* Mn2MoO6 (P312): r2SCAN+U energy of formation -1.9 eV/atom
* K3Li2CuS3 (Pmmn): DFT-r2SCAN energy of formation -1.2 eV/atom
* NaPtTe2 (R-3m): DFT-r2SCAN energy of formation -0.5 eV/atom
* Hg4SeS3 (Pm): r2SCAN+rVV10 energy of formation -0.2 eV/atom
* V3Mn3B2C (P-62m): DFT-PBE energy of formation -0.5 eV/atom
* Nd3Co11B4 (P6/mmm): DFT-r2SCAN energy of formation -0.2 eV/atom
* Mn3Ir (P63/mmc): DFT-r2SCAN energy of formation -0.3 eV/atom
* Ti6Pt2B (P-62m): DFT-PBE energy of formation -0.6 eV/atom